Compound, Space group, Case, Method, Defect formation energy [eV]
K2BaTa3O9, P-3m1, "neutral potassium-site vacancy (VK), 30-atom host supercell, chemical potentials taken from the elemental phases", GGA-PBEsol, 1.8